TASK predicts that Zn on In's site near the interface of amorphous HfO2 on amorphous In2O3 (3.1 Å into the amorphous In2O3 from interface 1) (remark: one site in one model; shallow levels aren't counted; includes a wider rearrangement of the stack) has an equilibrium charge state for E_F = E_VBM of a-In2O3 of 2 e and a stable charge q with the Fermi energy at the amorphous In2O3 conduction-band edge of -1 e.
RPBE gives intergranular hydrogen diffusion along the Σ3(112)[1-10] symmetrical tilt boundary in fcc aluminum (remark: the same calculation in r2SCAN missed its lab check) an activation enthalpy of diffusion in the [1-10] direction, including any defect formation enthalpy of 0.09 eV, an activation enthalpy of diffusion in the [11-1] direction, including any defect formation enthalpy of 0.26 eV, an activation energy in the easiest direction minus the bulk value of -0.09 eV and a ΔQ + E_seg for the direction of lowest activation energy, with ΔQ = Q_gb − Q_bulk of -0.34 eV.